DFT results

1. Ag3Cu2 (space group I4/mmm), (110) surface, 7.9 Å film: DFT-r2SCAN density of states within about 0.2 eV of the Fermi level 0.261 states/eV per atom
2. HgZn3S3Se (space group P3m1, #156): PET-OMat-S (machine-learned potential) formation energy -0.60 eV/atom
3. TeSe2 (space group C2, #5), 2D slab, 3-layer-thick film: SCAN+rVV10 ionization energy 5.25 eV
4. Pt4Ni5 (space group C2/m, #12): SevenNet-l3i5 (machine-learned potential) formation energy -0.08 eV/atom
5. AgInZrTe3 (space group P-1), S substituting for Te (3-fold site), 1 in 18: r2SCAN-L (remark: doubtful: it includes the strain energy of another functional's geometry) substitution energy -0.70 eV
6. Hf4CN3 (space group C2/m, #12), neutral vacancy on the nitrogen sublattice (V_{N}) (site 4 of 4), pure-element reservoirs, 48-atom supercell: DFT-PBEsol formation energy 3.25 eV
7. In4SnSe8 (space group R3m, #160), bromine incorporated on the selenium sublattice (Br_{Se}) (next to 3 In), site fraction 1/16: DFT-HSE06 theoretical gap between filled and empty levels 0.000 eV
8. MgRh6SiAs3 (space group P-6m2), neutral Si-on-As antisite, 33-atom cell: AM05 density of states within about 0.4 eV of the Fermi level 0.455 states/eV per atom
9. MgZrPdZn (space group F-43m, #216): HISS density of states within about 0.4 eV of the Fermi level 0.396 states/eV per atom
10. Sr2GaNbO6 (space group I4/m, #87): DFT-PBEsol static dielectric constant 30.4
11. Cs2LaBiSe4 (space group P2/m, #10): DFT-PBEsol formation energy -1.28 eV/atom
12. Ti2WAl (space group Fm-3m, #225), (110) surface, 11.1 Å thick film: DFT-r2SCAN (remark: doubtful: the average over energy may be far from the value at the Fermi level itself, and can even change the other way) density of states within about 0.2 eV of the Fermi level 0.897 states/eV per atom